Computed values

| formula | case | theory | remark | number of free electrons per dopant |
|---|---|---|---|---|
| As-doped 4H-SiC (P6₃mc, 1.0×10²¹ cm⁻³, 2.08% of Si sites substituted) | neutral dopants periodically arranged on quasi-cubic sites (4 C neighbors, symmetry 3m), undoped lattice constants from r2SCAN, SOC omitted | r2SCAN | not checked against measurements; another form is close in energy, and other methods may prefer it | 1 |